Computed values

When a neutral In-on-Al antisite in In3AlN3As (Pm) (32-atom cell, from the pure elements) is calculated with MACE-MPA-0 (machine-learned potential) (remark: doubtful: it relaxed to a cell whose proportions differ from the given one's by over 8%), the formation enthalpy is 2.10 eV. When v_{B}^× in PdYBC (P4/nmm, no. 129) (32-atom cell, from the pure elements) is calculated with HSE06 hybrid DFT (remark: doubtful: it includes the strain energy of another functional's geometry), the formation enthalpy is 2.46 eV. We ran DFT (PBEsol) on a neutral Hf-on-V antisite in HfTiV8Si6 (C2) (32-atom cell, from the pure elements) and found that its formation enthalpy is 0.25 eV. We ran HSE06 hybrid DFT on Ag_{Bi}^× in BiZnAg (C2/m, no. 12) (24-atom cell, from the pure elements) (remark: doubtful: it includes the strain energy of another functional's geometry) and found that its formation enthalpy is 0.17 eV. When v_{Sc}^× in strontium scandate (Cmcm, no. 63) (42-atom cell, from the pure elements) is calculated with r2SCAN meta-GGA, the formation enthalpy is 13.45 eV. We ran DFT (PBEsol) on v_{Sc}^× in Ga6ScY2 (P-31m, no. 162) (54-atom cell, from the pure elements) (remark: doubtful) and found that its formation enthalpy is 2.70 eV. When v_{Te}^× (site 1 of 3) in TaHf2Se3Te3 (P3m1, no. 156) (36-atom cell, from the pure elements) is calculated with PET-MAD-S 1.6 (machine-learned potential) (remark: doubtful: it includes the strain energy of another functional's geometry), the formation enthalpy is 2.93 eV. When v_{Zn}^× in ZnPd6Nb (P4/mmm, no. 123) (32-atom cell, from the pure elements) is calculated with HSE06 hybrid DFT (remark: doubtful: it includes the strain energy of another functional's geometry), the formation enthalpy is 3.06 eV. We ran SevenNet-0 (machine-learned potential) on v_{Sb}^× (next to 3 Sn) in SnGaBaSb3 (P2_1/m, no. 11) (24-atom cell, from the pure elements) and found that its formation enthalpy is 0.42 eV. When v_{N}^× (site 1 of 3) in FeBaN3 (P-1, no. 2) (30-atom cell, from the pure elements) is calculated with mBEEF (remark: doubtful: it includes the strain energy of another functional's geometry), the formation enthalpy is 0.56 eV. When v_{Zr}^× in InZr3B (Pm-3m, no. 221) (35-atom cell, from the pure elements) is calculated with DFT-LDA (remark: doubtful: it includes the strain energy of another functional's geometry), the formation enthalpy is 3.78 eV. When a neutral Ag vacancy in LaAgGa6 (P4/mmm) (32-atom cell, from the pure elements) is calculated with PET-MAD-S 1.6 (machine-learned potential), the formation enthalpy is 0.15 eV.